r²SCAN predicts that a Pb atom occupying a Ga lattice site in SrIn$_{6}$Ga$_{2}$ (P4/mmm, No. 123) (1 in 8) has a lattice constant a of 4.546 Å, a lattice constant c of 11.42 Å, a mean distance from the doped site to its nearest neighbour of 2.757 Å and a change in volume per atom of 2.547 %. r²SCAN predicts that the (10$\bar{1}$0) facet of Mg$_{5}$Zn (R32, No. 155) (9.2 Å film) has a surface energy of 0.8 J/m². PBEsol predicts that a Cd atom occupying an Al lattice site in Sr$_{3}$Al$_{2}$Si$_{2}$ (C2/m, No. 12) (1 in 10) has a density of states within about 0.4 eV of the Fermi level of 0.368 states/eV per atom. r²SCAN predicts that the (100) facet of Y$_{3}$Ir (Pnma, No. 62) (7.2 Å film) has a work function of 3.0 eV. PBEsol predicts that Sc substituting for Cu in CaCuO2 (P4/mmm) (1 in 8) has a substitution energy of -5.1 eV. PBEsol gives a neutral Rh-site vacancy (10-fold site) in La$_{3}$Rh$_{9}$B$_{2}$Ge (P$\bar{3}$m1, No. 164) (30-atom cell, from the pure elements) a defect formation energy of 0.2 eV. r2SCAN+D3(BJ) gives a sheet of In2Ga6Se7S (Cm) (1 layer) an electron affinity of 3.8 eV. r²SCAN gives a neutral Be vacancy (12-fold site) in Be12Mo (I4/mmm) (52-atom cell, Mo-rich) a defect formation energy of 1.7 eV. LDA predicts that the (11$\bar{2}$0) facet of BaAu$_{3}$Si (R3m, No. 160) (6.8 Å film) (remark: doubtful: the cells may differ in a second way, such as a distortion that only some of them made, so their differences needn't come from the stated change) has a work function of 3.5 eV. r²SCAN predicts that Ca$_{4}$Au$_{5}$Si$_{3}$ (Cm, No. 8) has a lattice constant a of 10.54 Å, a lattice constant b of 4.451 Å and a lattice constant c of 10.57 Å. r²SCAN gives a neutral S vacancy (6-fold site) in Bi2Sb2S3Te3 (C2/m) (30-atom cell, from the pure elements) (remark: doubtful: it includes the strain energy of another functional's geometry) a defect formation energy of 2.1 eV. PBEsol+DMFT predicts that a 2D sheet of Hf$_{2}$VSnS$_{8}$ (P2/m, No. 10) (1 layer) has a largest lasting moment of a d shell in the paramagnet of 1.091 μB, a largest instantaneous moment of a d shell of 1.846 μB and a mass enhancement of the quasiparticles of 3.082.